We ran DFT-r2SCAN on Co3Ni in P63/mmc and found that its volume per atom is 10.6 Å³ per atom.

When Sc4Si3 in I-43d is calculated with DFT-r2SCAN, the volume per atom is 19.6 Å³ per atom.

We ran DFT-r2SCAN on Fe3GaAl2 in C2/m and found that its volume per atom is 12.8 Å³ per atom.

We ran r²SCAN+rVV10 on ScGe3As5 in P3m1 and found that its volume per atom is 23.3 Å³ per atom.